crystal  symmetry  system  theory  remark  result
K₃Ag₃SbAs  R3m, no. 160  -  GGA-PBEsol  -  median energy of optical excitations 2.757 eV
Hf₂Fe₂Ir₂AlGa  P4̄m2, no. 115  -  LAK  -  median energy of optical excitations 2.816 eV
molybdenum trioxide-II  P2₁/m, no. 11  under biaxial strain of -1.5% in the (001) plane  MS-B86bl  -  median energy of optical excitations 5.636 eV
GaNbF₈  Cmmm, no. 65  -  rev-vdW-DF2  -  median energy of optical excitations 9.473 eV
AlBiSe  Pnma, no. 62  lattice fixed to that of AlBiTe  mBEEF  -  median energy of optical excitations 3.942 eV
SiGeO₄  I4̄, no. 82  -  G0W0+BSE  -  median energy of optical excitations 12.22 eV
Ca₃Ga₂O₆  I4/mmm, no. 139  -  GGA-PBEsol  -  median energy of optical excitations 8.161 eV
rhombohedral silver bismuth selenide  -  -  WC  -  median energy of optical excitations 2.208 eV
Mg₂SiSe₄  P3̄m1, no. 164  -  SOGGA  -  median energy of optical excitations 5.506 eV
orthorhombic silicon disulfide  Ibam, no. 72  (010) in-plane biaxial strain of -4.5%, no out-of-plane cell relaxation  RS-DDH  doubtful: the result may owe much to the strain of another method's geometry  median energy of optical excitations 9.438 eV
germanium tetrafluoride (GeF₄)  I4̄3m, no. 217  P = 1 GPa  r2SCAN+D3(BJ)  -  median energy of optical excitations 14.20 eV
hexagonal lithium peroxide  P6₃/mmc, no. 194  uniaxial [11̄00] strain of +1.5%, laterally clamped  GGA-PBEsol  -  median energy of optical excitations 9.236 eV; ΔE vs. the undeformed cell 0.626 meV per atom; applied uniaxial stress (σ > 0 for tension) 2.492 GPa
aluminum sulfide (Al₂S₃)  Pna2₁, no. 33  -  GGA-PBEsol  -  median energy of optical excitations 6.012 eV
Ga4AlP5  I-4m2  -  r²SCAN  -  median energy of optical excitations 4.975 eV
Mg₂LaTaO₆  R3̄, no. 148  P = 7.5 GPa  r²SCAN  -  median energy of optical excitations 9.165 eV
Pb2H3Cl  P-3m1  on the lattice of Pb2H3Br  r²SCAN  -  median energy of optical excitations 4.404 eV
N  Pa-3  -  mTASK  -  median energy of optical excitations 14.54 eV
molybdenum diselenide (MoSe₂)  P6̄m2, no. 187  P = 0.5 GPa  HSE06+BSE  -  median energy of optical excitations 3.702 eV
Pb₃Te₂Br₂  C2/m, no. 12  (001) in-plane biaxial strain of +1.5%, no out-of-plane cell relaxation  GGA-PBEsol  -  median energy of optical excitations 2.839 eV; ΔE vs. the undeformed cell 2.379 meV per atom; avg. in-plane stress (+ = tension) 0.749 GPa
La2Hf2O5Se2  I4/mmm  -  mBJ  -  median energy of optical excitations 7.288 eV
CsKGe₂As₂  P3m1, no. 156  -  LAK  -  median energy of optical excitations 3.639 eV
B4BiAsSb2  Amm2  -  GGA-PBEsol  -  median energy of optical excitations 4.517 eV
LiBi₂NbO₆  R3, no. 146  ordering with R3 symmetry, 40% of pairs unlike  HSE  doubtful: a label or description may not fit the structure that was computed  median energy of optical excitations 6.823 eV
potassium hexafluorotantalate (KTaF₆)  R3̄m, no. 166  -  r²SCAN  -  median energy of optical excitations 12.55 eV